First-principles data

| Formula | Space group | System | Method | Result |
|---|---|---|---|---|
| GeSiCSn | Pmm2 | - | DFT (PBEsol) | maximum first-shell C–neighbour separation r_max 1.874 angstrom |
| Si₆Ge₃CSn₂ | P1, No. 1 | +1% (010) biaxial strain | DFT (PBEsol) | maximum first-shell C–neighbour separation r_max 2.082 angstrom; strain along the (010) plane normal -0.698 % |